Computed values

With rVV10, we obtain for CoPd2PtSe6 [R-3, No. 148] (remark: doubtful: it includes the strain energy of another functional's geometry) a ΔE_mix vs. R-3 CoPd3Se6 and R-3 CoPt3Se6 of 20.19 meV/atom.